First-principles data

| Formula | System | Method | Remark | Substrate workfunction (WF) before SAM deposition [eV] |
|---|---|---|---|---|
| bare Ta(110) | ordered monolayer of the thiol C6H5F9S (R-SH → RS* + ½ H2, R = 1H,1H,2H,2H-perfluorohexyl), 3.26 molecules per nm², 1 per cell | optB88-vdW on rev-vdW-DF2 geometries | not checked against measurements; noisy by about 0.05 eV | 4.97 |
| bare (110)-oriented RuO<sub>2</sub> surface | ordered monolayer of the amine C8H19N (R-NH2 → RNH2*, R = octyl), 2.55 molecules/nm², 1 per cell | r²SCAN+rVV10 on rev-vdW-DF2 geometries | not checked against measurements; r2SCAN+rVV10's magnetism here may be an artefact | 5.60 |
| pristine Cu(110) | ordered monolayer of the amine C18H39N (R-NH2 → RNH2*, R = octadecyl), 4.46 molecules/nm², 2 per cell | r²SCAN+rVV10 on rev-vdW-DF2 geometries | not checked against measurements | 4.55 |
| pristine Al(111) | ordered monolayer of the phosphonic acid C10H6F17O3P (R-PO(OH)2 → RPO3H* + ½ H2, R = 1H,1H,2H,2H-perfluorodecyl), 2.42 molecules/nm², 1 per cell | rev-vdW-DF2 | not checked against measurements | 4.26 |
| bare WC(0001), ending in W | ordered monolayer of the carboxylic acid C13H26O2 (R-COOH → RCOO* + ½ H2, R = dodecyl), 3.9 molecules/nm², 2 per cell | rev-vdW-DF2 | not checked against measurements | 5.16 |
| bare (110)-oriented RuAl surface | ordered monolayer of the carboxylic acid C19H38O2 (R-COOH → RCOO* + ½ H2, R = octadecyl), 3.19 molecules/nm², 2 per cell | optB88-vdW on rev-vdW-DF2 geometries | not checked against measurements; r2SCAN+rVV10's magnetism here may be an artefact; noisy by about 0.05 eV | 4.92 |
| bare Ti(0001) | ordered monolayer of the amine C4H11N (R-NH2 → RNH2*, R = butyl), 5.39 molecules per nm², 2 per cell | rev-vdW-DF2 | not checked against measurements; r2SCAN+rVV10's magnetism here may be an artefact | 4.59 |
| bare θ-TaN(0001), ending in Ta | ordered monolayer of the carboxylic acid C13H26O2 (R-COOH → RCOO* + ½ H2, R = dodecyl), 5.38 molecules/nm², 2 per cell | rev-vdW-DF2 | not checked against measurements | 5.32 |